First-principles data

Task: estimate the r²SCAN on r²SCAN+rVV10 geometries result for a slab model of the orthorhombic Pca21 Hf0.5Zr0.5O2 (100) surface (free-standing, 6 cation layers) (polar axis c, Hf and Zr in alternate planes, with 2 H2O taken up on each face per 26 Å² cell) (remark: not checked against measurements).
Answer: energy with respect to the bulk monoclinic (P21/c) phase and isolated H2O at 0 K 23.9 meV per cation